Calculated properties

Crystal  System  Functional  Remark  Result
cyclo[C(CC)CCC(CH$_2$)CHCH]* + O* → cyclo[C(CC)CCC(CH)CHCH]* + OH* on Ru(10$\bar{1}$5)  -  harmonic transition-state theory on rev-vdW-DF2  this method missed its lab check on barriers  log10(k$_f$/s⁻¹) at 200 °C, per site at unit coverages -7.2; log10(k$_f$/s⁻¹) at 300 °C, per site at unit coverages -3.6; log10(k$_f$/s⁻¹) at 400 °C, per site at unit coverages -1.1; log10 of the reverse reaction rate per site in s⁻¹ at unit coverages and 300 °C 1.5
surface reaction between Al(CH$_3$)$_3$Br* and MoO$_2$Br* giving Al(CH$_3$)$_2$Br* and MoO$_2$(CH$_3$)Br* on molybdenum (321)  -  harmonic transition-state theory on RPBE//rev-vdW-DF2  the program warned about an electronic state; close to its periodic image, so may depend on the cell's size; the path may rise further; only an estimate, as no saddle converged; further bonds break past the saddle  log10(k$_f$/s⁻¹) at 200 °C, per site at unit coverages 8.3; log10(k$_f$/s⁻¹) at 300 °C, per site at unit coverages 9.0; log10(k$_f$/s⁻¹) at 400 °C, per site at unit coverages 9.5; log10 of the reverse reaction rate per site in s⁻¹ at unit coverages and 300 °C 6.8
Al(N(CH3)2)Cl2(ad) → AlCl2(ad) + N(CH3)2(ad) on γ-TiAl(110) (Al termination)  -  harmonic transition-state theory on r2SCAN+rVV10//rev-vdW-DF2  the same calculation in rev-vdW-DF2 missed its lab check on barriers; the slab's lower magnetic state isn't used  log10 of the forward rate constant in s⁻¹ at 200 °C 2.7; log10 of the forward rate constant in s⁻¹ at 300 °C 4.6; log10 of the forward rate constant in s⁻¹ at 400 °C 6.0; log10 of the reverse reaction rate per site in s⁻¹ at unit coverages and 300 °C 7.9; log10 of the reactive sticking probability at 300 °C 0.0
the reaction cyclo[CCHCH(O)CHCH]* → cyclo[CCCH(O)CHCH]* + H* on Ir(211)  -  harmonic transition-state theory on optB88-vdW//rev-vdW-DF2  the same calculation in rev-vdW-DF2 missed its lab check on barriers  log10 of the forward rate constant in s⁻¹ at 200 °C 5.6; log10 of the forward rate constant in s⁻¹ at 300 °C 7.0; log10 of the forward rate constant in s⁻¹ at 400 °C 7.9; log10 of the reverse reaction rate per site in s⁻¹ at unit coverages and 300 °C 4.3
the reaction Ti(HI)NI3* → TiNI3* + HI* on N/Ti-terminated TiN(100)  -  harmonic transition-state theory on rev-vdW-DF2  this method missed its lab check on barriers; no saddle was found on the path  log10 of the forward rate constant in s⁻¹ at 200 °C 11.9; log10 of the forward rate constant in s⁻¹ at 300 °C 12.2; log10 of the forward rate constant in s⁻¹ at 400 °C 12.4; log10 of the reverse reaction rate per site in s⁻¹ at unit coverages and 300 °C 11.3
cyclo[C(CH$_3$)(O)CHCHCHCH]_ad → CH$_3$C(O)CHCHCHCH_ad on the (211) surface of Rh  -  harmonic transition-state theory on r2SCAN+rVV10//rev-vdW-DF2  the same calculation in rev-vdW-DF2 missed its lab check on barriers; the slab's lower magnetic state isn't used  log10 of the forward rate constant in s⁻¹ at 200 °C 5.5; log10 of the forward rate constant in s⁻¹ at 300 °C 6.9; log10 of the forward rate constant in s⁻¹ at 400 °C 7.9; log₁₀ of the backward rate constant k$_b$ (s⁻¹) at 300 °C 1.9
reaction Cu(dmap)2* → Cu(dmap)* + dmap* on Al-terminated θ-CuAl2(001)  dmap: 1-dimethylamino-2-propoxide  harmonic transition-state theory on rev-vdW-DF2  this method missed its lab check on barriers; the saddle has no imaginary mode on a rigid slab  log10 of the forward rate constant in s⁻¹ at 200 °C 11.7; log10 of the forward rate constant in s⁻¹ at 300 °C 11.8; log10 of the forward rate constant in s⁻¹ at 400 °C 11.8; log10 of the reverse reaction rate per site in s⁻¹ at unit coverages and 300 °C 1.5; log10 of the reactive sticking probability at 300 °C 0.0
the reaction Cu(hfac)(vtms)* + O* → Cu(CF3C(O)CC(CF3)O)(vtms)* + OH* on Cu(111)  hfac: hexafluoroacetylacetonate, vtms: vinyltrimethylsilane, SiC5H12  harmonic transition-state theory on rev-vdW-DF2  this method missed its lab check on barriers  log10(k$_f$/s⁻¹) at 200 °C, per site at unit coverages -1.0; log10(k$_f$/s⁻¹) at 300 °C, per site at unit coverages 1.4; log10(k$_f$/s⁻¹) at 400 °C, per site at unit coverages 3.0; log10 of the reverse reaction rate per site in s⁻¹ at unit coverages and 300 °C 0.4